When a Zn atom (neighbours O at 1.86, 1.97, 2.01 and 2.06 Å; H at 1.85 Å; nearest metal Zn at 2.81 Å; 1.85 Å from the defect) at interstitial H (charge 0; as H on metal; nearest metals Zn at 1.9 Å, In at 2.7 Å, Ga at 2.9 Å, Ga at 3.2 Å and In at 3.2 Å) in amorphous InGaZnO4 is calculated with LAK on r²SCAN geometries (remark: a learned potential made the glass; the structure isn't a minimum in HSE06; this form is never the stable one in HSE06), the net s spin on the atom (in its PAW sphere) is -0.016 electrons, the net p spin on the atom (in its PAW sphere) is -0.003 electrons and the net d spin on the atom (in its PAW sphere) is 0.070 electrons.

We ran LAK on r²SCAN geometries on a Ga atom (neighbours O at 1.87, 1.89, 1.92, 1.94 and 2.06 Å; nearest metal Ga at 2.89 Å; 4.52 Å from the defect) at an O vacancy (charge +1; the missing O was bonded to 2 Ga; nearest metals Ga at 1.9 Å, Ga at 2.9 Å, Ga at 3.1 Å, Ga at 3.4 Å and Ga at 3.5 Å) in Ga2O3 (amorphous) (remark: a learned potential made the glass; this form is never the stable one in HSE06) and found that its net s spin on the atom (in its PAW sphere) is 0.002 electrons, its net p spin on the atom (in its PAW sphere) is 0.000 electrons and its net d spin on the atom (in its PAW sphere) is 0.001 electrons.

When a Zn atom (neighbours O at 1.93, 1.97, 2.07 and 2.07 Å; nearest metal Ga at 2.87 Å; 1.84 Å from the defect) at an O vacancy (charge +1; the missing O was bonded to 2 Ga and 1 Zn; nearest metals Zn at 1.8 Å, Ga at 1.9 Å, Ga at 2.3 Å, Zn at 2.8 Å and Ga at 3.4 Å) in gallium zinc oxide (amorphous, 1 Ga per 2 Zn) is calculated with DFT (r2SCAN) (remark: a learned potential made the glass; it may ionize in a larger cell; this form is never the stable one in HSE06), the net s spin on the atom (in its PAW sphere) is 0.008 electrons, the net p spin on the atom (in its PAW sphere) is 0.006 electrons and the net d spin on the atom (in its PAW sphere) is 0.008 electrons.

When an In atom (neighbours O at 2.08, 2.12, 2.23 and 2.41 Å; nearest metal Zn at 2.94 Å; 1.69 Å from the defect) with the most spin in its sphere at an O vacancy (charge +1; the missing O was bonded to 1 In and 3 Zn; nearest metals In at 1.7 Å, Zn at 2.2 Å, Zn at 2.4 Å, Zn at 2.9 Å and Zn at 3.3 Å) in indium zinc oxide (amorphous, 1 In per 1 Zn) is calculated with LAK on r²SCAN geometries (remark: a learned potential made the glass; it may ionize in a larger cell; this form is never the stable one in HSE06), the net s spin on the atom (in its PAW sphere) is 0.124 electrons, the net p spin on the atom (in its PAW sphere) is 0.082 electrons and the net d spin on the atom (in its PAW sphere) is -0.001 electrons.